1. orthorhombic Si2ON2 (Cmc2_1), C_N: r2SCAN meta-GGA Bader charge of the C atom in charge state +1 -1.96 e, Bader charge of the C atom in charge state 0 -2.32 e, Bader charge of the C atom in charge state -1 -2.95 e
2. monoclinic (P21/c) HfO2 with Lu on 6.25% of the cation sites and compensating vacancies on 1.56% of the O sites, clamped to the polar phase's (001) plane at 0% biaxial strain, in its own lowest orientation, one quasi-random Hf30Lu2O63 cell: r2SCAN+rVV10 β angle 98.7 deg, volume per cation site 34.25 Å3, σ_∥ (mean in-plane stress, tensile positive) -0.9 GPa
3. Si substituting for Ru at the coincidence interface of RuAl(110) with N-terminated TiN(111), substituting for Ru 0.7 Å from the interface plane, one solute atom per 1.64 nm², matched at 13:21 surface cells, rotated by 11.3°, TiN strained by 1.7% and -1.2%: r2SCAN meta-GGA (remark: not checked against measurements; an idealized interface, with no sites tried inside the TiN) bulk-to-segregation-site energy difference for the solute, substitutional in bulk RuAl as reference (negative = exothermic segregation) -1.20 eV
4. single Co adatom on 1 ML pseudomorphic Au/Ru(0001): RPBE (remark: the same calculation in r2SCAN+rVV10 missed its lab check on metal adatoms; the added element's arrangement is assumed) atomic adsorption energy with respect to the isolated atom (negative means binding) -2.103 eV
5. amorphous Al2O3 on an amorphous SiO2 substrate, O atom (bonded to 2 Si at 1.60 to 1.61 Å with an angle of 150°; 2.4 Å from the defect's centre; 6.4 Å into the amorphous SiO2 from the interface) at an O vacancy (charge 0; 5.9 Å into the amorphous SiO2 from the interface) in a stack: HSE06 ΔSCF (remark: atoms' shifts narrowly missed their lab check; one small model of the interface) O 1s CLS vs. the same atom with the defect absent -0.28 eV
6. Cu2O(100) with 5.6 bridging OH per 100 Å² (model for the native oxide on copper), dicarbonyl(methylcyclopentadienyl)(nitrosyl)molybdenum adsorbed, in-plane cell area 1.43 nm², pressure of the gas 10 Pa: transition-state theory on HSE06-D3(BJ)//r2SCAN+rVV10 (remark: not checked against measurements) log10 θ_eq of the intact molecule at 250 °C, neglecting reactions -5.0
7. the transition state of the gas-phase reaction HfCl4 + Si(OCH3)(OSiH3)3 → Hf(OSi(OSiH3)3)Cl3 + CH3Cl, singlet path; second reactant: a molecular model of a methoxy group; surface modeled: silica: ωB97X-D3(BJ) (remark: another of the model's groups binds in the highest saddle, which may lie too low) imaginary frequency magnitude 579 1/cm, Hf–O distance for the extra bond between the two reactants 2.32 Å, Hf-O Mayer bond order (extra bond between the reactants) 0.29, sum of Hirshfeld charges on the atoms of the first reactant -0.22 e
8. a-InGaZnO (In:Ga:Zn = 3:1:2), O atom (bonded to 3 In at 2.04 to 2.19 Å), defect-free quenched configuration #7: r2SCAN meta-GGA (remark: such values missed their lab check; a learned potential made the glass) ¹⁷O quadrupolar coupling constant C_Q 2.53 MHz, EFG asymmetry parameter η 0.56
9. bare RuAl(110) surface, Cl atom (bonded to B) of intact adsorbed BCl3, adsorption density 1.00 nm⁻²: r2SCAN+rVV10 (remark: at best metastable, as a reacted form is lower) r(Cl-B) 1.73 Å, vertical distance above the highest heavy atom of the adsorbate-free surface 5.2 Å
10. GaBr + Br channel of gas-phase GaBr2 dissociation: r2SCAN-D4//ωB97X-D3(BJ) (remark: not checked against measurements) 0 K bond dissociation energy 1.80 eV
11. amorphous In-Ga-Zn oxide (In:Ga:Zn = 2:1:2), Zn atom (bonded to 4 O at 1.91 to 2.02 Å), defect-free, quenched sample 3: HSE06 on r2SCAN geometries (remark: such values missed their lab check; a learned potential made the glass) ⁶⁷Zn NQCC (C_Q) 20.2 MHz
12. B-La co-doped wurtzite AlN with 4.17% B and 4.17% La on the cation sites, unstressed, disorder represented by a single Al44B2La2N48 quasirandom cell: DFT-LDA piezoelectrically stiffened longitudinal sound velocity along the c axis 10.32 km/s
13. SiOCH, modeled as methylated amorphous SiO2 with 2.8 Si-CH3 and 1.4 OH per nm², reaction Ru(tmm)(CO)3 → Ru(tmm)(CO)2* + CO (Ru(tmm)(CO)3 = tricarbonyl(trimethylenemethane)ruthenium) at a full inhibitor layer of acetic acid (bound by AcOH + OH* → C2H3O2* + H2O; 0.7 per nm²), in-plane cell area 1.45 nm², pressure of the gas 10 Pa: transition-state theory on rev-vdW-DF2//r2SCAN+rVV10 (remark: not checked against measurements; an unconfirmed saddle; one patch of a glass that a learned potential made; the slab may have a lower form; with estimated vibrations) log10 of the net rate per site in s⁻¹ at 150 °C, for this reaction in the absence of competing ones -16.6, log10 of the net rate per site in s⁻¹ at 250 °C, for this reaction in the absence of competing ones -13.5, log10 of the net rate per site in s⁻¹ at 350 °C, for this reaction in the absence of competing ones -11.4
14. hydroxylated alpha-Al2O3 (0001) carrying 15.3 × 10¹⁴ bridging OH/cm², band of the Al-O stretch of OH bonded to two Al and Hf (mixed with the motion of the slab's own bonds; Hf-O stretch of OH bonded to Hf; one mode per cell) at the reacting site after the step O-HfCl3* + H2O → O-HfCl2(OH)* + HCl (earlier: HfCl4 binds at O-H and loses Cl as HCl), in-plane cell area of 1.4 nm²: rev-vdW-DF2 (remark: not checked against measurements; the product may have lower forms; less sure, as it couples to atoms that were held) integrated IR absorption intensity per cell, polarised along the surface normal 4.1 km/mol
15. gas-phase dissociation ZnEt(NHtBu) → ZnEt + NHtBu: B2GP-PLYP-D3(BJ)//ωB97X-D3(BJ) (remark: not checked against measurements) 0 K bond dissociation energy 3.33 eV
16. Ni adatom on free-standing 1H-WS2 monolayer with a W monovacancy: HSE06+rVV10 on r2SCAN+rVV10 geometries (remark: not checked against measurements; leaving the opening costs more) activation energy for penetration of the sheet from the site where it lands 0.06 eV
17. amorphous ternary oxide containing indium and gallium in a mole ratio of 1 to 1, Ga atom (bonded to 4 O; 3.74 Å from the defect) at an O vacancy holding one H (charge +1; as H on metal; the missing O was bonded to 4 In; nearest metals In at 2.2 Å, In at 2.3 Å, In at 2.4 Å, In at 2.5 Å and In at 3.7 Å): HSE06 on r2SCAN geometries (remark: such values missed their lab check; a learned potential made the glass) nuclear quadrupole coupling constant C_Q of ⁷¹Ga -9.7 MHz
18. M-phase (P21/c) Hf0.5Zr0.5O2 (001) film with 2 layers of metal ions and vacuum on both sides, alternating Hf/Zr layers, coverage of 2 H2O per 27 Å² surface cell on each side: one-shot HSE06 on r2SCAN+rVV10 orbitals and geometries (remark: not checked against measurements) energy above the monoclinic bulk (space group P21/c), with H2O referenced to the free molecule at 0 K 42.1 meV per cation, E(parent bulk) − E(monoclinic P21/c bulk) 0.1 meV per cation
19. amorphous Ga-Zn oxide (Ga:Zn = 1:5), O atom (bonded to 1 Ga and 2 Zn at 1.81 to 1.99 Å), defect-free, quenched sample 2: HSE06 on r2SCAN geometries (remark: such values missed their lab check; a learned potential made the glass) ¹⁷O quadrupolar coupling constant C_Q 3.60 MHz
20. amorphous TiO2 surface bearing 4.1 OH groups per nm², H2 adsorbed on a full inhibitor layer of ethanol (bound by EtOH + OH* → C2H5O* + H2O; 4.1 per nm²), in-plane cell area 1.46 nm², pressure of the gas 10 Pa: transition-state theory on r2SCAN+rVV10 (remark: this method missed its lab check on layers' densities and losses; one patch of a glass that a learned potential made) log10 θ_eq of the intact molecule at 250 °C, neglecting reactions -7.5
21. nitrogen substituting for oxygen in amorphous indium gallium zinc oxide (In:Ga:Zn = 3:2:1), host O site with Ga/Zn/Zn/In neighbours originally at 1.87/2.04/2.09/2.10 Å: HSE06 hybrid DFT (remark: a learned potential made the glass; not checked against measurements, and a related check on crystals missed; the RPA puts such levels lower in energy; one site in one model; includes a lasting rearrangement of the glass) E_c − ε(1-/1+) 1.11 eV
22. rutile TiO2 codoped with 1 Be_Ti and 2 Sb_Ti per 8 f.u., minimum-energy configuration among those examined, no residual stress, sp. gr. P1, rutile parent-cell axes (a ≤ b): GGA-PBEsol (remark: not checked against measurements; the rutile cell is partly reconstructed; undoped rutile TiO2 comes out much too soft; includes local shifts around the defects) mean polar off-centring of titanium along the a axis 0.073 Å, b component of the average Ti polar displacement 0.051 Å, avg. Ti polar shift ∥ c 0.060 Å
23. rutile GeO2 (P4_2/mnm), N_O, charge +2, spin 1/2, about C1 symmetry, nucleus: O with 3 Ge at 1.89 to 1.92 Å, 2.34 Å from the atom with the most spin: r2SCAN on HSE06 geometries (remark: this charge is never the stable one; in a test radical the isotropic part was over 25% off the all-electron value) isotropic ¹⁷O HFCC -15.9 MHz, ¹⁷O dipolar hyperfine coupling T (A∥ = a_iso + 2T) -16.6 MHz
24. •C≡C3 dangling-bond defect centered on a top-layer Si site near the SiO2/4H-SiC{0001} interface (model 4), 0.9 Å into the 4H-SiC from interface 1, the Si face, (0001), of 4H-SiC against SiO2, total charge +1, reaction: C-H + H in a bond of the channel → bare C + H2: HSE06 hybrid DFT (remark: one path at one site in one model; the bonds that change differ from those named; the reactants have a lower arrangement; this method missed its lab check) E_a (forward) 1.76 eV, energy difference between final and initial states, E_f − E_i 0.92 eV
25. β-Si3N4(0001) with 6.0 OH and 6.0 NH per nm², reaction N-H* + Hf(NMe2)4 → N-Hf(NMe2)3* + HNMe2 (Hf(NMe2)4 = tetrakis(dimethylamido)hafnium) at a full inhibitor layer of bis(dimethylamino)dimethylsilane (bound by SiMe2(NMe2)2 + H* → SiC4H12N* + C2H7N; 2.0 per nm²), less one molecule per cell,, 1.50 nm² cell: r2SCAN+rVV10 (remark: an unconfirmed saddle; other bonds change too; the slab has a lower form) Bader net atomic charge of the reacting H at the saddle point 0.49 e, Bader net atomic charge of the reacting Hf at the saddle point 2.53 e
26. one Pt atom on free-standing monolayer 1H-MoS2 with Re in place of one Mo, where it lands, in a periodic sheet of 81 atoms: r2SCAN+rVV10 (remark: the spin state depends on the k-mesh) E_HOMO vs. vacuum level on the side with the atom -4.45 eV, ε_LUMO relative to E_vac on the atom's side -4.26 eV
27. P21/c monoclinic phase of ZrO2 with Sc dopants on 3.12% of cation sites and Ta co-dopants on 3.12%, unstressed, disorder represented by a single Zr30ScTaO64 quasirandom cell: r2SCAN meta-GGA (remark: not checked against measurements) total energy difference with respect to the polar Pca2_1 polymorph -51.3 meV per formula unit
28. the gas-phase dissociative electron attachment e⁻ + In(SiH3)3 → In(SiH3)2 + SiH3⁻: ωB97M-V//ωB97X-D3(BJ) (remark: not checked against measurements) thermochemical threshold E_th(0 K) 1.19 eV
29. gaseous BaCl, name: barium monochloride: ωB97X-D3(BJ) zero-point energy correction 0.019 eV, harmonic vibrational wavenumber 308 1/cm
30. Cu Σ5 (001) twist GB (fcc) with O, energetically preferred interstitial position, 0.64 nm² of boundary area per solute atom: r2SCAN meta-GGA (remark: this method missed its lab check) energy change on moving the solute from an interstitial site in bulk Cu to the segregation site -0.85 eV
31. ZrF4(100) in the β phase, reaction Zr* + 4 F* + Zn(C2H5)2(g) → Zr vacancy + ZrF3(C2H5)(g) + ZnF(C2H5)(g) at a top Zr atom (originally bonded to 6 F), surface area of 1.54 nm² per cell: RPBE//r2SCAN+rVV10 (remark: r2SCAN+rVV10 missed its lab check on which materials etch) ΔE_rxn per atom removed (overall reaction) 1.79 eV
32. 3C-SiC crystal (F-43m) with 1.8×10²¹ indium atoms per cubic centimeter incorporated on 3.7% of its carbon sites, periodically repeated neutral dopants, lattice constants fixed at the undoped r2SCAN values, no SOC: LAK on r2SCAN geometries (remark: not checked against measurements) change in VBM energy due to doping, with the host atom cores as reference -0.254 eV, remaining spectral weight at the top of the valence band 79 %, In character at the top of the valence band 0.9 %, VBM spin splitting (minority − majority) 0.015 eV, shift of the conduction band minimum on doping, referenced to the host atomic cores -0.050 eV, retained spectral weight at the conduction band minimum (CBM) 88 %